Compound & Case & Method & Remark & Coverage-induced shift of the transition-state energy from its clean-surface value, both relative to the gas phase [eV] \\
\hline
N$_2$H$_4$* → NH$_2$NH* + H* on Rh(211) at a MeCp precoverage of 1.7 nm⁻² & simulation cell of 1.78 nm² in the surface plane & rev-vdW-DF2 & this method missed its lab check on clean surfaces' barriers; the layer has a lower arrangement that the search missed; the clean surface's cell may differ in width & 0.20 \\
the reaction Ru(Me-amd)2(CO)2* → Ru(Me-amd)2(CO)* + CO* on Ru(10-15) precovered with 10.6 B per nm² & 1.69 nm² cell, Me-amd: N,N'-dimethylacetamidinate & rev-vdW-DF2 & this method missed its lab check on clean surfaces' barriers; the barrier may be far too high, as the path may not begin at the reactant's lowest pose; the saddle has no imaginary mode on a rigid slab; the surface itself rearranges; the search may have missed a lower arrangement of the layer; it binds differently on the clean surface & 2.19 \\